[PET-MAD-S 1.6 (machine-learned potential)] CdSiP2 (cadmium silicon phosphide) in Pna21: wavenumber of the lowest-lying optical phonon at the Brillouin zone centre (negative if imaginary) = 57.74 cm^-1
[BEEF-vdW] CuCd2InSe4 in Cm, +2% biaxial strain in the (010) plane: wavenumber of the lowest-lying optical phonon at the Brillouin zone centre (negative if imaginary) = 37.45 cm^-1